rocksalt lanthanum phosphide (Fm-3m) / MS2 (remark: doubtful) / near-Fermi-level density of states (DOS, window half-width ≈ 0.2 eV): 0.048 states/eV per atom
TiNbCN (P4/mmm) / revPBE / near-Fermi-level density of states (DOS, window half-width ≈ 0.2 eV): 0.380 states/eV per atom / ⟨v$_F$⟩: 7.187 10⁵ m/s
TiW$_3$ (P4/mmm) / DFT-LDA / near-Fermi-level density of states (DOS, window half-width ≈ 0.2 eV): 0.651 states/eV per atom / ⟨v$_F$⟩: 6.322 10⁵ m/s
Li$_2$PdGa (F-43m) / rev-vdW-DF2 / near-Fermi-level density of states (DOS, window half-width ≈ 0.2 eV): 0.365 states/eV per atom / ⟨v$_F$⟩: 8.495 10⁵ m/s
rocksalt scandium arsenide (Fm-3m) / GGA-PBE / near-Fermi-level density of states (DOS, window half-width ≈ 0.2 eV): 0.136 states/eV per atom / orientationally averaged unscreened plasma frequency: 2.886 eV / direction-averaged resistivity scaling figure of merit (ρ$_{0λ}$): 41.94 10⁻¹⁶ Ω m²
WZrTi2N2 (Amm2), on the lattice of HfZrTi2N2 / GGA-PBEsol / near-Fermi-level density of states (DOS, window half-width ≈ 0.2 eV): 0.598 states/eV per atom / orientationally averaged unscreened plasma frequency: 3.130 eV / direction-averaged resistivity scaling figure of merit (ρ$_{0λ}$): 15.50 10⁻¹⁶ Ω m²
LuPd$_2$Sb (Fm-3m) / LAK / near-Fermi-level density of states (DOS, window half-width ≈ 0.2 eV): 0.209 states/eV per atom / ⟨v$_F$⟩: 5.587 10⁵ m/s
IrCuAl3 (P3m1) / GGA-PBEsol / near-Fermi-level density of states (DOS, window half-width ≈ 0.2 eV): 0.199 states/eV per atom / orientationally averaged unscreened plasma frequency: 5.105 eV / Drude plasma frequency for light polarized in the basal plane: 5.563 eV / c-axis Drude plasma frequency: 4.034 eV / direction-averaged resistivity scaling figure of merit (ρ$_{0λ}$): 16.62 10⁻¹⁶ Ω m² / (ρλ)_ab: 13.89 10⁻¹⁶ Ω m²
Ti$_2$AlC MAX phase (P6$_3$/mmc), biaxial ε$_∥$ = -1.5%, (0001) plane / GGA-PBE / near-Fermi-level density of states (DOS, window half-width ≈ 0.2 eV): 0.371 states/eV per atom / strain energy: 6.992 meV atom⁻¹ / average in-plane stress (tensile positive): -5.355 GPa
zincblende Sn$_{0.5}$Ge$_{0.5}$ / SCAN / near-Fermi-level density of states (DOS, window half-width ≈ 0.2 eV): 0.034 states/eV per atom
NbW$_2$CN$_2$ (P-6m2) / GGA-PBEsol / near-Fermi-level density of states (DOS, window half-width ≈ 0.2 eV): 0.293 states/eV per atom / Voigt–Reuss–Hill shear modulus: 252.3 GPa / Hill-averaged Young's modulus: 621.4 GPa / c$_{11}$: 707.7 GPa / c$_{12}$: 203.3 GPa / c$_{13}$: 201.8 GPa
AlCu (P63/mmc), on the lattice of SnCu / GGA-PBEsol / near-Fermi-level density of states (DOS, window half-width ≈ 0.2 eV): 0.503 states/eV per atom / ⟨v$_F$⟩: 9.149 10⁵ m/s